Calculated properties

* La3CuO6 (P2/m): DFT (r2SCAN) bulk modulus B 130 GPa
* CoNi4 (I4/m): DFT (PBEsol) bulk modulus B 233 GPa
* MnGeI₄ (C2/m): r2SCAN+rVV10 bulk modulus B 19 GPa
* MgCd6S7 (R3m): PET-OMAD-S (machine-learned potential) bulk modulus B 59 GPa
* HfCrCN (P3m1): MACE-MPA-0 (machine-learned potential) (remark: not the ground state) bulk modulus B 211 GPa
* MnPd2Pt9 (P4/mmm), on the lattice of MnCo2Pt9: MACE-MPA-0 (machine-learned potential) bulk modulus B 278 GPa
* Ru2CoAl2 (I4/mmm): PET-OMat-S (machine-learned potential) bulk modulus B 173 GPa
* Al₂Ir₃Ta (P4/mmm), at 5 GPa: PET-MAD-S 1.6 (machine-learned potential) bulk modulus B 240 GPa
* ordered Sn₁.₅Ge₂.₅Pb₃ (Cm): PET-MAD-S 1.6 (machine-learned potential) bulk modulus B 44 GPa
* ordered Si₀.₅Sn₀.₅ (P6₃mc): PET-OMat-S (machine-learned potential) bulk modulus B 52 GPa
* KCaTa2O6 (Fm-3m): DFT (r2SCAN) bulk modulus B 209 GPa
* Nb3WS6 (R3): PET-OMAD-S (machine-learned potential) bulk modulus B 135 GPa